C2/m Ni3Sn4(100) on P4/nmm ThOS(001), fit 2 was studied in r²SCAN+rVV10 with HSE06 band edges (remark: this method failed a lab check: a barrier's change between two metals on one substrate), where its electron barrier equals -0.124 eV and its hole barrier equals 1.97 eV. P4mm PbTiO3(100) on Fm-3m Na2S(111) was studied in r²SCAN+rVV10, where its work of separation equals 1.02 J/m², its shortest distance across equals 2.27 Å and its interface dipole equals 1.23 eV. Within a dielectric-dependent hybrid with spin–orbit coupling, the junction between KTa0.5Nb0.5O3 and K0.5Na0.5NbO3, coherently strained to (001)-oriented GdScO3 (remark: this method failed a lab check: barrier for electrons) is found to have an electron barrier from the first layer into the second of -0.199 eV. Within r²SCAN+rVV10 with HSE06 band edges, cubic ScN(100) with a cubic Nb3Al2C(100) overlayer (remark: this method failed a lab check: a barrier's change between two metals on one substrate) is found to have an electron barrier of 0.00216 eV and a hole barrier of 0.921 eV. the orthorhombic Co2Si(101)/hexagonal Ru(10-10) interface, lattice match 4 was studied in r²SCAN+rVV10, where its work of separation equals 5.46 J/m², its shortest distance across equals 2.22 Å and its contact potential equals 0.0801 eV. the cubic CuAu3(110)/orthorhombic Ba3P4(010) interface, lattice match 3 was studied in r²SCAN+rVV10, where its shortest distance across equals 2.26 Å and its interface dipole equals 1.99 eV. Within r²SCAN+rVV10, the orthorhombic CaZrO3(010)/rhombohedral NaInSe2(10-14) interface is found to have a work of separation of 1.12 J/m², a shortest distance across of 2.28 Å and an interface dipole of -1.88 eV. the cubic TiC(100)/tetragonal AgAlSe2(101) interface was studied in r²SCAN+rVV10, where its shortest distance across equals 2.04 Å and its interface dipole equals -1.17 eV. Within r²SCAN+rVV10 with HSE06 band edges, tetragonal BaWO4(101) with a tetragonal PdHg(101) overlayer (remark: this method failed a lab check: a barrier's change between two metals on one substrate) is found to have an electron barrier of 2.92 eV and a hole barrier of 3.30 eV. Within r²SCAN+rVV10, P63/mmc Zr(10-11) on Fm-3m CaS(100), fit 2 is found to have a shortest distance across of 2.60 Å and an interface dipole of 1.34 eV. Within r²SCAN+rVV10 with HSE06 band edges, orthorhombic GdAlO3(001)/tetragonal SrO2(001) (remark: 4f levels left out) is found to have a valence offset (film less substrate) of -0.339 eV and a conduction offset (film less substrate) of 1.79 eV. Within r²SCAN+rVV10 with HSE06 band edges, orthorhombic MoO3(100)/trigonal CaI2(0001) is found to have a valence offset (film less substrate) of -2.59 eV and a conduction offset (film less substrate) of -3.66 eV. Within r²SCAN+rVV10, the tetragonal TaNi2(001)/triclinic In4Sn3O12(01-1) interface (remark: this method failed a lab check: work of separation) is found to have a work of separation of 2.56 J/m². the junction between InAs0.75P0.25 and In0.75Al0.25As, coherently strained to (110)-oriented InAs was studied in HSE06 with spin–orbit coupling, where its electron barrier from the first layer into the second equals 0.152 eV, its hole barrier from the first layer into the second equals 0.00277 eV, its calculated first layer's gap equals 0.442 eV and its calculated second layer's gap equals 0.596 eV. P-3m1 CaCd2Sb2(0001) on C2/c VS4(11-1) was studied in r²SCAN+rVV10, where its work of separation equals 0.343 J/m², its shortest distance across equals 2.77 Å and its interface dipole equals 0.0668 eV. Fm-3m Ni(111) on P-3m1 Sb2Te(0001) was studied in r²SCAN+rVV10, where its work of separation equals 1.80 J/m², its shortest distance across equals 2.55 Å and its contact potential equals 0.559 eV. Within r²SCAN+rVV10 with HSE06 band edges, trigonal SrMg2Bi2(0001)/rhombohedral NaYS2(0001) is found to have a valence offset (film less substrate) of 3.00 eV and a conduction offset (film less substrate) of 0.387 eV. orthorhombic Sb2Se3(101)/cubic Si(110), lattice match 2 was studied in r²SCAN+rVV10 with HSE06 band edges, where its valence offset (film less substrate) equals -0.327 eV and its conduction offset (film less substrate) equals -0.101 eV. tetragonal Tb2O2Te(101)/hexagonal MoSe2(0001) was studied in r²SCAN+rVV10 with HSE06 band edges (remark: 4f levels left out), where its valence offset (film less substrate) equals 0.704 eV and its conduction offset (film less substrate) equals 1.07 eV. Within r²SCAN+rVV10 with HSE06 band edges, orthorhombic LaYO3(110)/orthorhombic SrZnO2(001) is found to have a valence offset (film less substrate) of -0.754 eV and a conduction offset (film less substrate) of 1.75 eV. F-43m ZnTe(110) on Pnma YCrO3(100) was studied in r²SCAN+rVV10, where its work of separation equals 0.521 J/m², its shortest distance across equals 1.97 Å and its interface dipole equals 0.485 eV. Within r²SCAN+rVV10, Pm-3m HfIr3(110) on Fm-3m LaN(100), fit 2 (remark: this method failed a lab check: work of separation) is found to have a work of separation of 3.51 J/m². Within r²SCAN+rVV10 with HSE06 band edges, orthorhombic BeO2H2(001) with an orthorhombic LaRh(010) overlayer (remark: this method failed a lab check: a barrier's change between two metals on one substrate) is found to have an electron barrier of 1.76 eV and a hole barrier of 5.85 eV. Within r²SCAN, InGaAl2O6 in C2/c is found to have a volume of 11.6 Å³/atom. Within HSE06 with r²SCAN's spin-orbit shift, PtTe2 on WSSe is found to have a calculated lower sheet's gap of 1.90 eV and a calculated upper sheet's gap of 0.646 eV. P63/mmc Al5C3N(0001) on Cmc21 Ge2ON2(100) was studied in r²SCAN+rVV10, where its work of separation equals 1.57 J/m², its shortest distance across equals 1.76 Å and its interface dipole equals -3.73 eV. I-42d CuAlSe2(101) on Fm-3m NaBr(110) was studied in r²SCAN+rVV10 with HSE06 band edges, where its valence offset (film less substrate) equals 2.97 eV and its conduction offset (film less substrate) equals -0.0602 eV. Within GGA-PBEsol, La2ZrO5 in Pnma is found to have a density of 5.78 g/cm³ and an energy above competing phases of 17 meV/atom. Within r²SCAN, ZrCu2Zn in Fm-3m is found to have a work of adhesion to Ru(0001) by r2SCAN of 3.81 J/m². Within r²SCAN+rVV10, 1L α-In2Se3 (tetrahedral In down) in contact with graphite is found to have a unrelaxed work of separation of 0.272 J/m², a spacing of 3.46 Å, a work function of the contact of 4.28 eV and a change of vacuum level on adding the sheet of 1.58 eV. Within r²SCAN, Y4Al2O in I4/mmm is found to have a density of 4.19 g/cm³, an energy above competing phases of 81 meV/atom, a cohesive energy of 4.91 eV/atom and a states at Fermi level of 0.33 per eV per atom. the cubic SrTiO3(110)/cubic GaAs(110) interface was studied in r²SCAN+rVV10, where its work of separation equals 1.21 J/m², its shortest distance across equals 1.96 Å and its interface dipole equals -1.42 eV.